First-principles data

Within r²SCAN+D3(BJ)-ATM, oxygen at the fluorine position in Na2SnF6 (sodium hexafluorostannate(IV)) in P-31m, #162 (1 in 36) is found to have a substitution energy of 3.73 eV.
Hafnium at the lanthanum position in Ba1 La2 O4 in Fd-3m, #227 (1 in 8) was studied in MACE-MPA-0 (machine-learned potential), where its substitution energy equals -0.45 eV.
Tin at the phosphorus position (site 3 of 3) in ordered Ga0.6Al0.4P in C2, #5 (1 in 15) was studied in r²SCAN+SOC, where its substitution energy equals 2.83 eV.
Within MS1, tin at the antimony position in ordered AlAs0.5Sb0.5 in R-3m, #166 (1 in 13) (remark: doubtful: it includes the strain energy of another functional's geometry) is found to have a substitution energy of 0.21 eV.